Compound & Space group & Case & Theory & Remark & Result & measured \\
\hline
Cd2ZnMg3S3Se3 & Cm, no. 8 & +1.5% uniaxial strain along [010] & GLLB-SC & - & hole effective mass mh* harmonically averaged over directions 0.514 m0 & - \\
21R-SiC & R3m & +1.5% uniaxial strain along [0001], other dimensions held & GFN1-xTB (tight binding) & - & hole effective mass mh* harmonically averaged over directions 1.041 m0 & unstrained SiC (6H, P63mc): hole mass = 1 m_e \\
Al6P2As3Sb & Cm & on the lattice of Ga6P2As3Sb & PBEsol & doubtful & hole effective mass mh* harmonically averaged over directions 0.279 m0 & - \\
Al3GaAs4 & Pm, no. 6 & +0.75% shear strain between [001] and [100] & PBEsol+D3(BJ) & - & hole effective mass mh* harmonically averaged over directions 0.205 m0 & - \\
Sr8Sb4OH2 & I4/mmm & - & PBEsol & - & hole effective mass mh* harmonically averaged over directions 0.430 m0 & - \\
BiNaS2 & R-3m, no. 166 & - & PBE & doubtful & hole effective mass mh* harmonically averaged over directions 0.869 m0 & - \\
Mg3ZnS4 & C2/m & +1.2% biaxial strain in the (010) plane & PBEsol & - & hole effective mass mh* harmonically averaged over directions 0.669 m0; strain energy Es 2.433 meV/atom; half-trace of the in-plane stress tensor (compression negative) 1.985 GPa & - \\
monoclinic TiLi2O3 & - & +2% biaxial strain in the (100) plane & PBE & doubtful & hole effective mass mh* harmonically averaged over directions 1.253 m0 & - \\
Zr2CaPbO6 & P4/mmm, no. 123 & - & PBE & - & hole effective mass mh* harmonically averaged over directions 0.508 m0 & - \\
Zn4GeS6 & Cc & - & PBEsol & - & hole effective mass mh* harmonically averaged over directions 0.522 m0 & - \\
Ge5SSeTe3 & Cm, no. 8 & - & LDA & - & hole effective mass mh* harmonically averaged over directions 0.250 m0 & - \\
Zr2HfGeO8 & P-4m2, no. 115 & - & PBE & - & hole effective mass mh* harmonically averaged over directions 1.444 m0 & - \\
cubic BaTiO3 & Pm-3m & +3% uniaxial strain along [001] & PBEsol & doubtful & hole effective mass mh* harmonically averaged over directions 1.140 m0 & - \\
vacancy-ordered double perovskite TiCs2Cl6 & - & at 3 GPa & PBE & doubtful & hole effective mass mh* harmonically averaged over directions 1.662 m0 & - \\
ScLiAg2Cl6 & Fm-3m, no. 225 & - & PBEsol & - & hole effective mass mh* harmonically averaged over directions 1.359 m0 & - \\
orthorhombic NaBF4 & - & - & PBEsol & doubtful & hole effective mass mh* harmonically averaged over directions 6.296 m0 & - \\